DFT results

Task: estimate the DFT (r2SCAN) result for the Σ5 (310)[001] symmetric tilt coincidence-site-lattice boundary in CsCl-type RuAl with Ta occupying the Ru site (substituting on the most compressed Ru site, one solute atom per 0.84 nm²) (remark: not checked against measurements).
Answer: energy change on moving the solute from a substitutional site in bulk RuAl to the segregation site 1.09 eV

Task: estimate the RPBE result for S occupying Al sites at the coincidence-lattice interface of RuAl(110) against N-terminated TiN(111) (one solute atom per 1.64 nm², matched at 13:21 surface cells, rotated by 11.3°, TiN strained by 1.7% and -1.2%) (remark: not checked against measurements; an idealized interface, with no sites tried inside the TiN).
Answer: solute segregation energy to the energetically preferred site from a substitutional site in bulk RuAl (negative if bound) -0.40 eV

Task: estimate the DFT (r2SCAN) result for Cl substituting for Ru at the metastable form of the coincidence interface of RuAl(110) with O-terminated α-quartz SiO2(0001) (substituting on the most open Ru site, one solute atom per 1.26 nm², matched at 10:6 surface cells, rotated by 0°, SiO2 strained by 1.1% and -1%) (remark: not checked against measurements; an idealized interface, with no sites tried inside the SiO2; the partner has distorted; the clean interface may be only metastable; a lower, rearranged form isn't counted; the host has moments that may be an artifact; the interface was relaxed in a higher electronic state; the solute relaxes over 1 Å off that site).
Answer: energy change on moving the solute from a substitutional site in bulk RuAl to the segregation site -4.61 eV